Crystal & Space group & System & Theory & Result \\
\hline
W6Fe7 & R-3m & - & r2SCAN & G 112 GPa; E 286 GPa \\
NaCd11 & I41/amd, No. 141 & - & r2SCAN & magnetic moment 0.00 μB per atom \\
WRe4Al4 & I4/mmm, No. 139 & - & r2SCAN, quasi-harmonic to first order & mean linear thermal expansion coefficient at 300 K from r2SCAN 6.1 ×10⁻⁶ K⁻¹; average linear thermal expansion coefficient from 300 to 1000 K calculated with r2SCAN 6.7 ×10⁻⁶ K⁻¹; r2SCAN-calculated mean Grüneisen constant at 300 K 1.70; thermal pressure coefficient αK_T at 300 K calculated with r²SCAN 4.38 MPa/K \\
CuAmO2 & P63/mmc, No. 194 & - & r2SCAN+U & G 28 GPa; E 78 GPa \\
K2MgGeS4 & I-42m, No. 121 & temperature: 300 & Boltzmann equation in PET-MAD, on a structure that the potential relaxed and DFT didn't & Tr(κL)/3 at 300 K (BTE, ML interatomic potential) 1.95 W/(m K); highest principal lattice thermal conductivity at 300 K from the Peierls–Boltzmann equation with a machine-learned force field 3.33 W/(m K); min. principal κL (300 K, BTE, MLIP) 1.25 W/(m K); max-to-min anisotropy ratio of the phonon thermal conductivity at 300 K from BTE calculations with a machine-learned force field 2.65; direction-averaged LTC in the isotopically pure limit at 300 K (MLP-based phonon BTE) 1.97 W/(m K); MLIP-BTE average phonon linewidth normalized by frequency at 300 K 3.19 % \\
Sr2RhCd & Fm-3m, No. 225 & - & r2SCAN & formation energy per atom -0.15 eV/atom \\
Y2Co3Al9 & C2/c, No. 15 & - & r2SCAN & transport spin polarization (negative if minority spins dominate) 0.00 %; minimum plasma frequency over all directions 2.00 eV; plasma frequency maximized over polarization directions 3.31 eV; resistivity–mean free path product 21.8 10⁻¹⁶ Ω m²; resistivity–mean free path product along the most favorable axis 17.1 10⁻¹⁶ Ω m²; ρλ along the worst axis 37.9 10⁻¹⁶ Ω m² \\
Mo3SiC(130) slab & Cmcm, No. 63 & - & r2SCAN & electron work function 4.55 eV \\
MgHg2(0001) slab & P6222, No. 180 & - & r2SCAN & electron work function 3.92 eV \\
ordered Cs2Te1.5S1.5(1-10) slab & P1, No. 1 & - & r2SCAN+rVV10 & specific surface energy 0.27 J m-2 \\
LiGe2Br5(110) slab & Cm, No. 8 & - & r2SCAN+rVV10 & specific surface energy 0.19 J m-2 \\
Zr3Nb2Ir3 & P63/mcm, No. 193 & - & r2SCAN & logarithmic moment ω_log of the Eliashberg spectral function at the r2SCAN level 14.9 meV; r2SCAN London penetration depth λL in the clean limit 71 nm; coherence length ξ of the defect-free superconductor calculated with the r2SCAN functional 187 nm; relative width of the superconducting gap distribution on the Fermi surface (r2SCAN functional) 50 %; λ⟨ω²⟩ (r2SCAN) 153 meV² \\